{"formula": "low-density amorphous InGaZnO4 (4.75 g/cm³)", "case": "Zn atom (bonded to 4 O; 1.94 Å from the defect) at an O vacancy (charge +2; the missing O was bonded to 2 In and 2 Zn; nearest metals Zn at 1.9 Å, Zn at 2.3 Å, In at 2.3 Å, In at 3.0 Å and Zn at 3.3 Å)", "xc": "r2SCAN", "remark": "not checked against measurements; a learned potential made the glass; the structure isn't a minimum in HSE06; includes a lasting rearrangement of the glass; without the cell's charged background, about 0.2 eV higher per unit of positive charge; with the core hole its sign may differ", "initial-state Zn 1s core-level shift (CLS) from the mean Zn binding energy in the defect-free film [eV]": 0.30, "initial-state contribution to the Zn 1s binding energy shift, referenced to the same atom with no defect present [eV]": 0.16}